Formula, System, Theory, Remark, "EB(In 3d5/2) (adsorbate-free surface E_vac = 0, calibrated to one experimental line) [eV]"
fluorinated bixbyite In2O3(111) surface (3.4 bridging F/nm²), "surface In atom (bonded to 5 O, and to 2 O of the adsorbate; 1.5 Å below the adsorbate-free surface's top heavy atom) beside reacted hexafluoroacetylacetone (enol) (split into C5HF6O2 (on In) and H (on O)), surface coverage 0.56 nm⁻²", HSE06 ΔSCF on r²SCAN+rVV10 geometries, "its lab check passed, but had no case like this; its calibration, in a metal, may not carry over; other products may be lower", 450.62